Q: What does PBE0 give for Cl4F2Li3Sc (#139)?
A: The calculated minimum direct band gap is 6.830 eV.

Q: What does PET-MAD-S 1.6 (machine-learned potential) give for In4NP3 (R3m)?
A: The elastic tensor component C44 is 28.97 GPa.